Simulation summary

Formula & Case & Method & Remark & Result \\
\hline
the gas-phase abstraction SiH(N(CH3)2)3 + CH3 → Si(N(CH3)2)3 + CH4 & - & transition-state theory with Eckart tunneling on PW6B95-D3(BJ)//ωB97X-D3(BJ) & - & common logarithm of the high-pressure limiting rate coefficient in cm³ molecule⁻¹ s⁻¹ at 100 °C -15.7; common logarithm of the high-pressure limiting rate coefficient in cm³ molecule⁻¹ s⁻¹ at 200 °C -15.1; common logarithm of the high-pressure limiting rate coefficient in cm³ molecule⁻¹ s⁻¹ at 300 °C -14.6; common logarithm of the high-pressure limiting rate coefficient in cm³ molecule⁻¹ s⁻¹ at 400 °C -14.3 \\
gas-phase reaction Pt(CH$_3$)$_2$(cod) + SiCl$_4$ → Pt(CH$_3$)Cl(cod) + SiCl$_3$CH$_3$ & cod: 1,5-cyclooctadiene & transition-state theory with Eckart tunneling on r2SCAN-D4//ωB97X-D3(BJ) & not checked against measurements; part of the path wasn't followed, so the barrier may be higher & common logarithm of the high-pressure limiting rate coefficient in cm³ molecule⁻¹ s⁻¹ at 100 °C -33.7; common logarithm of the high-pressure limiting rate coefficient in cm³ molecule⁻¹ s⁻¹ at 200 °C -29.9; common logarithm of the high-pressure limiting rate coefficient in cm³ molecule⁻¹ s⁻¹ at 300 °C -27.4; common logarithm of the high-pressure limiting rate coefficient in cm³ molecule⁻¹ s⁻¹ at 400 °C -25.6 \\
gas-phase ligand exchange Ir(CH2CHCHCH2)Cp + Al(CH3)3 → Ir(CH2CHCHCH2)(CH3) + Al(CH3)2Cp & - & transition-state theory with Eckart tunneling on ωB97M-V//ωB97X-D3(BJ) & not checked against measurements; in ωB97M-V at 300 °C it's limited by the products' separation, so only an upper bound & common logarithm of the high-pressure limiting rate coefficient in cm³ molecule⁻¹ s⁻¹ at 100 °C -34.1; common logarithm of the high-pressure limiting rate coefficient in cm³ molecule⁻¹ s⁻¹ at 200 °C -28.6; common logarithm of the high-pressure limiting rate coefficient in cm³ molecule⁻¹ s⁻¹ at 300 °C -25.1; common logarithm of the high-pressure limiting rate coefficient in cm³ molecule⁻¹ s⁻¹ at 400 °C -23.0 \\
the gas-phase oxidative addition MoCl4 + GeH4 → MoH(GeH3)Cl4 & - & transition-state theory with Eckart tunneling on ωB97M-V//ωB97X-D3(BJ) & this method missed its lab check on rates; part of the path wasn't followed, so the barrier may be higher; needs a change of spin, so may be far slower; may be far slower at low pressure; a path in another spin may be far faster & log10 k$_{HPL}$ (singlet pathway, T = 100 °C, k in cm³/molecule/s) -33.3; log10 k$_{HPL}$ (singlet pathway, T = 200 °C, k in cm³/molecule/s) -29.1; log10 k$_{HPL}$ (singlet pathway, T = 300 °C, k in cm³/molecule/s) -26.3; log10 k$_{HPL}$ (singlet pathway, T = 400 °C, k in cm³/molecule/s) -24.3 \\
vapor-phase conversion of Zn(C$_2$H$_5$)$_2$ and NH$_2$ into Zn(C$_2$H$_4$)(C$_2$H$_5$) and NH$_3$ by an abstraction mechanism & - & transition-state theory with Eckart tunneling on PW6B95-D3(BJ)//ωB97X-D3(BJ) & overstated, as the saddle lies below the reactants & common logarithm of the high-pressure limiting rate coefficient in cm³ molecule⁻¹ s⁻¹ at 100 °C -9.8; common logarithm of the high-pressure limiting rate coefficient in cm³ molecule⁻¹ s⁻¹ at 200 °C -10.5; common logarithm of the high-pressure limiting rate coefficient in cm³ molecule⁻¹ s⁻¹ at 300 °C -10.9; common logarithm of the high-pressure limiting rate coefficient in cm³ molecule⁻¹ s⁻¹ at 400 °C -11.2 \\
the gas-phase protolysis Al(C2H5)3 + HBr → Al(C2H5)2Br + C2H6 & - & transition-state theory with Eckart tunneling on PW6B95-D3(BJ)//ωB97X-D3(BJ) & the same calculation in ωB97M-V missed its lab check on rates; overstated, as the saddle lies below the reactants & common logarithm of the high-pressure limiting rate coefficient in cm³ molecule⁻¹ s⁻¹ at 100 °C -12.1; common logarithm of the high-pressure limiting rate coefficient in cm³ molecule⁻¹ s⁻¹ at 200 °C -12.3; common logarithm of the high-pressure limiting rate coefficient in cm³ molecule⁻¹ s⁻¹ at 300 °C -12.5; common logarithm of the high-pressure limiting rate coefficient in cm³ molecule⁻¹ s⁻¹ at 400 °C -12.5 \\
bimolecular gas-phase insertion step GeH$_2$ + SiH(CH$_3$)$_3$ → CH$_3$Si(CH$_3$)$_2$GeH$_3$ & - & transition-state theory with Eckart tunneling on CCSD(T)//ωB97X-D3(BJ) & the same calculation in ωB97M-V missed its lab check on rates; a lower saddle may exist; overstated, as the saddle lies below the reactants; may be far slower at low pressure; its basis overbinds saddles with such heavy atoms, so the barrier is probably too low & common logarithm of the high-pressure limiting rate coefficient in cm³ molecule⁻¹ s⁻¹ at 100 °C -9.6; common logarithm of the high-pressure limiting rate coefficient in cm³ molecule⁻¹ s⁻¹ at 200 °C -10.0; common logarithm of the high-pressure limiting rate coefficient in cm³ molecule⁻¹ s⁻¹ at 300 °C -10.5; common logarithm of the high-pressure limiting rate coefficient in cm³ molecule⁻¹ s⁻¹ at 400 °C -10.8 \\
vapor-phase conversion of RuH$_2$(PF$_3$)$_4$ and CH$_3$ into RuH(PF$_3$)$_4$ and CH$_4$ by an abstraction mechanism & - & transition-state theory with Eckart tunneling on ωB97M-V//ωB97X-D3(BJ) & not checked against measurements; overstated, as the saddle lies below the reactants & common logarithm of the high-pressure limiting rate coefficient in cm³ molecule⁻¹ s⁻¹ at 100 °C -13.3; common logarithm of the high-pressure limiting rate coefficient in cm³ molecule⁻¹ s⁻¹ at 200 °C -13.1; common logarithm of the high-pressure limiting rate coefficient in cm³ molecule⁻¹ s⁻¹ at 300 °C -13.1; common logarithm of the high-pressure limiting rate coefficient in cm³ molecule⁻¹ s⁻¹ at 400 °C -13.0 \\
gas-phase formation of Rh(CH$_3$CH$_2$O)(CO)$_2$ and CH$_3$CHCH$_2$ from Rh(CH$_2$CHCH$_2$)(CO)$_2$ and CH$_3$CH$_2$OH by protonolysis & - & transition-state theory with Eckart tunneling on r2SCAN-D4//ωB97X-D3(BJ) & the same calculation in ωB97M-V missed its lab check on rates & common logarithm of the high-pressure limiting rate coefficient in cm³ molecule⁻¹ s⁻¹ at 100 °C -19.3; common logarithm of the high-pressure limiting rate coefficient in cm³ molecule⁻¹ s⁻¹ at 200 °C -18.3; common logarithm of the high-pressure limiting rate coefficient in cm³ molecule⁻¹ s⁻¹ at 300 °C -17.7; common logarithm of the high-pressure limiting rate coefficient in cm³ molecule⁻¹ s⁻¹ at 400 °C -17.3 \\
gas-phase oxygen atom transfer reaction RhH(PF$_3$)$_3$ + N$_2$O → RhH(O)(PF$_3$)$_3$ + N$_2$ & - & transition-state theory with Eckart tunneling on ωB97M-V//ωB97X-D3(BJ) & this method missed its lab check on rates; needs a change of spin, so may be far slower; a far lower saddle may exist & log10 k$_{HPL}$ (singlet pathway, T = 100 °C, k in cm³/molecule/s) -37.2; log10 k$_{HPL}$ (singlet pathway, T = 200 °C, k in cm³/molecule/s) -32.1; log10 k$_{HPL}$ (singlet pathway, T = 300 °C, k in cm³/molecule/s) -28.7; log10 k$_{HPL}$ (singlet pathway, T = 400 °C, k in cm³/molecule/s) -26.3 \\
gas-phase oxidative addition of CH$_4$ to the acetylacetonate complex Rh(C$_2$H$_4$)$_2$(acac), yielding RhH(C$_2$H$_4$)$_2$(acac)(CH$_3$) & acac: acetylacetonate & transition-state theory with Eckart tunneling on ωB97M-V//ωB97X-D3(BJ) & this method missed its lab check on rates; may be far slower at low pressure & common logarithm of the high-pressure limiting rate coefficient in cm³ molecule⁻¹ s⁻¹ at 100 °C -34.9; common logarithm of the high-pressure limiting rate coefficient in cm³ molecule⁻¹ s⁻¹ at 200 °C -30.1; common logarithm of the high-pressure limiting rate coefficient in cm³ molecule⁻¹ s⁻¹ at 300 °C -27.0; common logarithm of the high-pressure limiting rate coefficient in cm³ molecule⁻¹ s⁻¹ at 400 °C -24.8 \\
homogeneous gas-phase silylation step WOCl$_4$ + Si$_2$Cl$_6$ → WO(SiCl$_3$)Cl$_3$ + SiCl$_4$ & - & transition-state theory with Eckart tunneling on PBE0-D3(BJ)//ωB97X-D3(BJ) & not checked against measurements & common logarithm of the high-pressure limiting rate coefficient in cm³ molecule⁻¹ s⁻¹ at 100 °C -43.1; common logarithm of the high-pressure limiting rate coefficient in cm³ molecule⁻¹ s⁻¹ at 200 °C -37.3; common logarithm of the high-pressure limiting rate coefficient in cm³ molecule⁻¹ s⁻¹ at 300 °C -33.6; common logarithm of the high-pressure limiting rate coefficient in cm³ molecule⁻¹ s⁻¹ at 400 °C -30.9 \\
the gas-phase oxidative addition Pt(CH3)2(cod) + HF → PtH(CH3)2(cod)F & cod: 1,5-cyclooctadiene & transition-state theory with Eckart tunneling on ωB97M-V//ωB97X-D3(BJ) & this method missed its lab check on rates; a far lower saddle may exist; may be far slower at low pressure & common logarithm of the high-pressure limiting rate coefficient in cm³ molecule⁻¹ s⁻¹ at 100 °C -36.9; common logarithm of the high-pressure limiting rate coefficient in cm³ molecule⁻¹ s⁻¹ at 200 °C -31.8; common logarithm of the high-pressure limiting rate coefficient in cm³ molecule⁻¹ s⁻¹ at 300 °C -28.4; common logarithm of the high-pressure limiting rate coefficient in cm³ molecule⁻¹ s⁻¹ at 400 °C -26.0 \\
gas-phase abstraction Ru(cymene)(tmm) + F → Ru(cyclo[C(CH(CH3)2)CHCHC(CH2)CHCH])(tmm) + HF & cymene: p-cymene, tmm: trimethylenemethane & transition-state theory with Eckart tunneling on ωB97M-V//ωB97X-D3(BJ) & not checked against measurements; in ωB97M-V at 300 °C it's limited by collisions, so only an upper bound; overstated, as the saddle lies below the reactants & common logarithm of the high-pressure limiting rate coefficient in cm³ molecule⁻¹ s⁻¹ at 100 °C -9.3; common logarithm of the high-pressure limiting rate coefficient in cm³ molecule⁻¹ s⁻¹ at 200 °C -9.2; common logarithm of the high-pressure limiting rate coefficient in cm³ molecule⁻¹ s⁻¹ at 300 °C -9.2; common logarithm of the high-pressure limiting rate coefficient in cm³ molecule⁻¹ s⁻¹ at 400 °C -9.2 \\
gas-phase formation of Ti(OH)$_3$Br and HBr from Ti(OH)$_2$Br$_2$ and H$_2$O by protonolysis & - & transition-state theory with Eckart tunneling on CCSD(T)//ωB97X-D3(BJ) & the same calculation in ωB97M-V missed its lab check on rates; its basis overbinds saddles with such heavy atoms, so the barrier is probably too low & common logarithm of the high-pressure limiting rate coefficient in cm³ molecule⁻¹ s⁻¹ at 100 °C -17.7; common logarithm of the high-pressure limiting rate coefficient in cm³ molecule⁻¹ s⁻¹ at 200 °C -16.8; common logarithm of the high-pressure limiting rate coefficient in cm³ molecule⁻¹ s⁻¹ at 300 °C -16.3; common logarithm of the high-pressure limiting rate coefficient in cm³ molecule⁻¹ s⁻¹ at 400 °C -15.8 \\
gas-phase formation of Ti(CH$_3$)(NH$_2$)$_2$Cl and HCl from Ti(CH$_3$)(NH$_2$)Cl$_2$ and NH$_3$ by protonolysis & - & transition-state theory with Eckart tunneling on r2SCAN-D4//ωB97X-D3(BJ) & the same calculation in ωB97M-V missed its lab check on rates & common logarithm of the high-pressure limiting rate coefficient in cm³ molecule⁻¹ s⁻¹ at 100 °C -21.5; common logarithm of the high-pressure limiting rate coefficient in cm³ molecule⁻¹ s⁻¹ at 200 °C -19.5; common logarithm of the high-pressure limiting rate coefficient in cm³ molecule⁻¹ s⁻¹ at 300 °C -18.4; common logarithm of the high-pressure limiting rate coefficient in cm³ molecule⁻¹ s⁻¹ at 400 °C -17.6 \\
gas-phase ligand exchange between Cu(acac)2 and Al(C$_2$H$_5$)$_3$ to give Cu(C$_2$H$_5$)(acac) and Al(C$_2$H$_5$)$_2$(acac) & acac: acetylacetonate & transition-state theory with Eckart tunneling on PBE0-D3(BJ)//ωB97X-D3(BJ) & not checked against measurements; a far lower saddle may exist; overstated, as the saddle lies below the reactants & common logarithm of the high-pressure limiting rate coefficient in cm³ molecule⁻¹ s⁻¹ at 100 °C -15.6; common logarithm of the high-pressure limiting rate coefficient in cm³ molecule⁻¹ s⁻¹ at 200 °C -15.9; common logarithm of the high-pressure limiting rate coefficient in cm³ molecule⁻¹ s⁻¹ at 300 °C -16.0; common logarithm of the high-pressure limiting rate coefficient in cm³ molecule⁻¹ s⁻¹ at 400 °C -16.0 \\
gas-phase ligand exchange NbCp(CO)4 + Al(CH3)3 → Nb(CH3)(CO)4 + Al(CH3)2Cp & - & transition-state theory with Eckart tunneling on PW6B95-D3(BJ)//ωB97X-D3(BJ) & not checked against measurements; part of the path wasn't followed, so the barrier may be higher & common logarithm of the high-pressure limiting rate coefficient in cm³ molecule⁻¹ s⁻¹ at 100 °C -42.2; common logarithm of the high-pressure limiting rate coefficient in cm³ molecule⁻¹ s⁻¹ at 200 °C -35.0; common logarithm of the high-pressure limiting rate coefficient in cm³ molecule⁻¹ s⁻¹ at 300 °C -30.9; common logarithm of the high-pressure limiting rate coefficient in cm³ molecule⁻¹ s⁻¹ at 400 °C -28.6 \\
oxidative addition reaction Ir(CH$_2$CHCH$_2$)(CO)$_2$ + H$_2$O → IrH(CH$_2$CHCH$_2$)(OH)(CO)$_2$ in the gas phase & - & transition-state theory with Eckart tunneling on PBE0-D3(BJ)//ωB97X-D3(BJ) & the same calculation in ωB97M-V missed its lab check on rates; may be far slower at low pressure & common logarithm of the high-pressure limiting rate coefficient in cm³ molecule⁻¹ s⁻¹ at 100 °C -33.4; common logarithm of the high-pressure limiting rate coefficient in cm³ molecule⁻¹ s⁻¹ at 200 °C -29.2; common logarithm of the high-pressure limiting rate coefficient in cm³ molecule⁻¹ s⁻¹ at 300 °C -26.5; common logarithm of the high-pressure limiting rate coefficient in cm³ molecule⁻¹ s⁻¹ at 400 °C -24.5 \\
the gas-phase protolysis Si(CH3)4 + HBr → SiBr(CH3)3 + CH4 & - & transition-state theory with Eckart tunneling on PW6B95-D3(BJ)//ωB97X-D3(BJ) & the same calculation in ωB97M-V missed its lab check on rates & common logarithm of the high-pressure limiting rate coefficient in cm³ molecule⁻¹ s⁻¹ at 100 °C -31.5; common logarithm of the high-pressure limiting rate coefficient in cm³ molecule⁻¹ s⁻¹ at 200 °C -27.5; common logarithm of the high-pressure limiting rate coefficient in cm³ molecule⁻¹ s⁻¹ at 300 °C -24.9; common logarithm of the high-pressure limiting rate coefficient in cm³ molecule⁻¹ s⁻¹ at 400 °C -23.1 \\
the gas-phase ligand exchange NbH3Cp2 + SiH2Cl2 → NbH2Cp2Cl + SiH3Cl & - & transition-state theory with Eckart tunneling on ωB97M-V//ωB97X-D3(BJ) & not checked against measurements; part of the path wasn't followed, so the barrier may be higher & common logarithm of the high-pressure limiting rate coefficient in cm³ molecule⁻¹ s⁻¹ at 100 °C -28.2; common logarithm of the high-pressure limiting rate coefficient in cm³ molecule⁻¹ s⁻¹ at 200 °C -25.4; common logarithm of the high-pressure limiting rate coefficient in cm³ molecule⁻¹ s⁻¹ at 300 °C -23.5; common logarithm of the high-pressure limiting rate coefficient in cm³ molecule⁻¹ s⁻¹ at 400 °C -22.2 \\
the gas-phase protolysis IrCl(CO)3 + HI → IrI(CO)3 + HCl & - & transition-state theory with Eckart tunneling on ωB97M-V//ωB97X-D3(BJ) & this method missed its lab check on rates & common logarithm of the high-pressure limiting rate coefficient in cm³ molecule⁻¹ s⁻¹ at 100 °C -17.5; common logarithm of the high-pressure limiting rate coefficient in cm³ molecule⁻¹ s⁻¹ at 200 °C -16.7; common logarithm of the high-pressure limiting rate coefficient in cm³ molecule⁻¹ s⁻¹ at 300 °C -16.1; common logarithm of the high-pressure limiting rate coefficient in cm³ molecule⁻¹ s⁻¹ at 400 °C -15.7 \\
gas-phase formation of BCl(OH)$_2$ and HCl from BCl$_2$OH and H$_2$O by protonolysis & - & transition-state theory with Eckart tunneling on ωB97M-V//ωB97X-D3(BJ) & this method missed its lab check on rates & common logarithm of the high-pressure limiting rate coefficient in cm³ molecule⁻¹ s⁻¹ at 100 °C -19.9; common logarithm of the high-pressure limiting rate coefficient in cm³ molecule⁻¹ s⁻¹ at 200 °C -18.6; common logarithm of the high-pressure limiting rate coefficient in cm³ molecule⁻¹ s⁻¹ at 300 °C -17.7; common logarithm of the high-pressure limiting rate coefficient in cm³ molecule⁻¹ s⁻¹ at 400 °C -17.0 \\
gas-phase oxidative addition Mo(EtCp)2 + H2 → MoH2(EtCp)2 & - & transition-state theory with Eckart tunneling on ωB97M-V//ωB97X-D3(BJ) & this method missed its lab check on rates; needs a change of spin, so may be far slower; may be far slower at low pressure; a path in another spin may be far faster & base-10 logarithm of the bimolecular rate constant in cm³ molecule⁻¹ s⁻¹ for the triplet path at 100 °C in the high-pressure limit -22.3; base-10 logarithm of the bimolecular rate constant in cm³ molecule⁻¹ s⁻¹ for the triplet path at 200 °C in the high-pressure limit -19.9; base-10 logarithm of the bimolecular rate constant in cm³ molecule⁻¹ s⁻¹ for the triplet path at 300 °C in the high-pressure limit -18.4; base-10 logarithm of the bimolecular rate constant in cm³ molecule⁻¹ s⁻¹ for the triplet path at 400 °C in the high-pressure limit -17.3 \\
gas-phase silylation Cu(iPr-amd) + SiH2Cl2 → Cu(SiHCl2) + HiPr-amd & HiPr-amd: N,N'-diisopropylacetamidine, iPr-amd: N,N'-diisopropylacetamidinate & transition-state theory with Eckart tunneling on PBE0-D3(BJ)//ωB97X-D3(BJ) & not checked against measurements; overstated, as the saddle lies below the reactants; the pair may be trapped as a complex & common logarithm of the high-pressure limiting rate coefficient in cm³ molecule⁻¹ s⁻¹ at 100 °C -9.7; common logarithm of the high-pressure limiting rate coefficient in cm³ molecule⁻¹ s⁻¹ at 200 °C -10.6; common logarithm of the high-pressure limiting rate coefficient in cm³ molecule⁻¹ s⁻¹ at 300 °C -11.4; common logarithm of the high-pressure limiting rate coefficient in cm³ molecule⁻¹ s⁻¹ at 400 °C -11.9 \\
ligand-exchange pathway from Rh(CH$_2$CHCH$_2$)$_3$ + Zn(C$_2$H$_5$)$_2$ to Rh(CH$_2$CHCH$_2$)$_2$(C$_2$H$_5$) + Zn(CH$_2$CHCH$_2$)(C$_2$H$_5$) in the gas phase & - & transition-state theory with Eckart tunneling on PBE0-D3(BJ)//ωB97X-D3(BJ) & not checked against measurements; part of the path wasn't followed, so the barrier may be higher; a lower saddle may exist & common logarithm of the high-pressure limiting rate coefficient in cm³ molecule⁻¹ s⁻¹ at 100 °C -21.8; common logarithm of the high-pressure limiting rate coefficient in cm³ molecule⁻¹ s⁻¹ at 200 °C -20.7; common logarithm of the high-pressure limiting rate coefficient in cm³ molecule⁻¹ s⁻¹ at 300 °C -20.0; common logarithm of the high-pressure limiting rate coefficient in cm³ molecule⁻¹ s⁻¹ at 400 °C -19.5 \\
gas-phase formation of B(CH$_3$)$_2$(NHNH$_2$) and CH$_4$ from B(CH$_3$)$_3$ and N$_2$H$_4$ by protonolysis & - & transition-state theory with Eckart tunneling on PBE0-D3(BJ)//ωB97X-D3(BJ) & the same calculation in ωB97M-V missed its lab check on rates & common logarithm of the high-pressure limiting rate coefficient in cm³ molecule⁻¹ s⁻¹ at 100 °C -24.4; common logarithm of the high-pressure limiting rate coefficient in cm³ molecule⁻¹ s⁻¹ at 200 °C -22.4; common logarithm of the high-pressure limiting rate coefficient in cm³ molecule⁻¹ s⁻¹ at 300 °C -21.0; common logarithm of the high-pressure limiting rate coefficient in cm³ molecule⁻¹ s⁻¹ at 400 °C -19.9 \\
gas-phase ligand exchange Sn(CH3)4 + Si(CH3)3(N(CH3)2) → Sn(N(CH3)2)(CH3)3 + Si(CH3)4 & - & transition-state theory with Eckart tunneling on r2SCAN-D4//ωB97X-D3(BJ) & not checked against measurements & common logarithm of the high-pressure limiting rate coefficient in cm³ molecule⁻¹ s⁻¹ at 100 °C -46.7; common logarithm of the high-pressure limiting rate coefficient in cm³ molecule⁻¹ s⁻¹ at 200 °C -40.5; common logarithm of the high-pressure limiting rate coefficient in cm³ molecule⁻¹ s⁻¹ at 300 °C -36.4; common logarithm of the high-pressure limiting rate coefficient in cm³ molecule⁻¹ s⁻¹ at 400 °C -33.5 \\
gas-phase insertion Pt(CH3)3Cp + SiHCl → Pt(SiHClCH3)(CH3)2Cp & - & transition-state theory with Eckart tunneling on r2SCAN-D4//ωB97X-D3(BJ) & the same calculation in ωB97M-V missed its lab check on rates; may be far slower at low pressure; another path may be far faster & common logarithm of the high-pressure limiting rate coefficient in cm³ molecule⁻¹ s⁻¹ at 100 °C -15.2; common logarithm of the high-pressure limiting rate coefficient in cm³ molecule⁻¹ s⁻¹ at 200 °C -15.4; common logarithm of the high-pressure limiting rate coefficient in cm³ molecule⁻¹ s⁻¹ at 300 °C -15.4; common logarithm of the high-pressure limiting rate coefficient in cm³ molecule⁻¹ s⁻¹ at 400 °C -15.4 \\
oxidative addition reaction Pt(CH$_2$CHCH$_2$)$_2$ + CH$_3$OH → PtH(CH$_2$CHCH$_2$)$_2$(CH$_3$O) in the gas phase & - & transition-state theory with Eckart tunneling on PBE0-D3(BJ)//ωB97X-D3(BJ) & the same calculation in ωB97M-V missed its lab check on rates; may be far slower at low pressure & common logarithm of the high-pressure limiting rate coefficient in cm³ molecule⁻¹ s⁻¹ at 100 °C -39.7; common logarithm of the high-pressure limiting rate coefficient in cm³ molecule⁻¹ s⁻¹ at 200 °C -34.2; common logarithm of the high-pressure limiting rate coefficient in cm³ molecule⁻¹ s⁻¹ at 300 °C -30.6; common logarithm of the high-pressure limiting rate coefficient in cm³ molecule⁻¹ s⁻¹ at 400 °C -28.0 \\
gas-phase reaction Ru(C2H5)Cp(CO)2 + cyclo[OSiH2OSiH2OSiH2OSiH2] → Ru(OSiH2OSiH2OSiH2OSiH2CH2CH3)Cp(CO)2 & second reactant: a molecular model of a siloxane ring of four Si; surface modeled: silica & transition-state theory with Eckart tunneling on PBE0-D3(BJ)//ωB97X-D3(BJ) & not checked against measurements & common logarithm of the high-pressure limiting rate coefficient in cm³ molecule⁻¹ s⁻¹ at 100 °C -48.8; common logarithm of the high-pressure limiting rate coefficient in cm³ molecule⁻¹ s⁻¹ at 200 °C -42.0; common logarithm of the high-pressure limiting rate coefficient in cm³ molecule⁻¹ s⁻¹ at 300 °C -37.6; common logarithm of the high-pressure limiting rate coefficient in cm³ molecule⁻¹ s⁻¹ at 400 °C -34.5 \\
gas-phase formation of MoCl$_3$F$_2$ and HCl from MoCl$_4$F and HF by protonolysis & - & transition-state theory with Eckart tunneling on PBE0-D3(BJ)//ωB97X-D3(BJ) & the same calculation in ωB97M-V missed its lab check on rates & common logarithm of the high-pressure limiting rate coefficient in cm³ molecule⁻¹ s⁻¹ at 100 °C -15.3; common logarithm of the high-pressure limiting rate coefficient in cm³ molecule⁻¹ s⁻¹ at 200 °C -14.8; common logarithm of the high-pressure limiting rate coefficient in cm³ molecule⁻¹ s⁻¹ at 300 °C -14.5; common logarithm of the high-pressure limiting rate coefficient in cm³ molecule⁻¹ s⁻¹ at 400 °C -14.2 \\